formula  symmetry  case  functional  remark  lowest mode-I Griffith critical stress intensity KG among all crack-front directions [MPa m^0.5]  highest mode-I Griffith critical stress intensity KG among all crack-front directions [MPa m^0.5]
elemental silicon (Si)  #227  cleavage fracture on (310) planes  r²SCAN  this method missed its lab check; leaves out plastic flow and lattice trapping  0.74  0.76
CuAu  P4/mmm  cleavage on the (100) plane, L10 structure  r²SCAN  this method missed its lab check; leaves out plastic flow and lattice trapping  0.447  0.512